ordered Sn₁.₅Si₁.₅C₂ (Imm2)
functional: r2SCAN meta-GGA
calculated density: 5.065 g/cm^3
mean nearest-neighbor separation: 2.087 Å
unit-cell edge length a: 3.112 Å
lattice constant b: 3.121 Å
unit-cell edge length c: 32.98 Å
average distance from the C site to its 4 nearest neighbors: 1.894 Å

NiSe₂ (C2/m), under biaxial strain of +3.6% in the (001) plane, other dimensions fixed
functional: BLYP
DOS within ~0.2 eV of E_F: 0.576 states/eV per atom

AgCu₃Ga₃ (I4mm)
functional: MS1
remark: doubtful: it includes the strain energy of another functional's geometry
heat of formation: -0.06 eV/atom

GaIn3N2Sb2 (Pm), +2.4% uniaxial strain along [001]
functional: DFT (PBEsol)
remark: doubtful: the average over energy may be far from the value at the Fermi level itself, and can even change the other way
DOS within ~0.2 eV of E_F: 0.319 states/eV per atom

InPbGaF₆ (P312), constrained to the InCdGaF₆ lattice
functional: HSE06+BSE
median energy of optical transitions: 5.384 eV

SrBi₂TiO₆ (R3)
functional: r2SCAN meta-GGA
calculated band gap: 3.19 eV

C₁₀H₈Cl₂CuI₂N₂ (P-1)
functional: r²SCAN-L
net magnetic moment μ: 0.04 μ_B/atom

CuZrP₂ (P4/nmm), at 6 GPa
functional: DFT (PBEsol)
DOS within ~0.2 eV of E_F: 0.324 states/eV per atom

Re₃Se₂Te₄ (P3m1)
functional: rev-vdW-DF2
calculated band gap: 0.00 eV

CuAlTiSe4 (I-4)
functional: optB88-vdW
V/N: 24.7 A^3/atom

Ta₃Ru₄Zn (R-3m)
functional: r2SCAN meta-GGA
V/N: 15.1 A^3/atom

ordered Cd₂SnS₀.₅Te₂.₅ (P3m1)
functional: MACE-MPA-0 (machine-learned potential)
heat of formation: -0.33 eV/atom

ordered In₀.₄Ga₀.₆P₀.₈Sb₀.₂ (Cm)
functional: GAM
calculated band gap: 0.97 eV

LaSeH (P-6m2)
functional: WC
electron effective mass m*: 0.32 m_e

Ba7Y3O2 (Cmmm)
functional: DFT (PBEsol)
heat of formation: -0.64 eV/atom

Ba₂OTe (P4/nmm), under biaxial strain of -3% in the (001) plane, other dimensions fixed
functional: r2SCAN meta-GGA
calculated lowest direct bandgap: 2.130 eV
observed: unstrained Ba2OTe (P4/nmm): optical gap 3.0 eV (approximate value)